Within r2SCAN+U, NaCuMg₃V₃O₁₂ [C2/c] is found to have a maximum on-site magnetic moment of 0.64 μ_B, a net magnetization of 0.00 T and an energy of the lowest non-ferromagnetic order relative to the ferromagnetic state of -0.6 meV per magnetic atom.
Within r2SCAN+DMFT at 600 K with a fixed double counting, YIrSi [Pnma] is found to have a magnetic-ion contribution to the states at the poorer edge of the DMFT gap (0 if there is no gap or a wide band sets it) of 0.00 %.